Computed values

r²SCAN predicts that a neutral native nitrogen interstitial (N_i) in WC-type NbN (P-6m2, hexagonal) (in the niobium-rich limit, using a cell of 54 atoms) has a defect formation energy of 6.84 eV.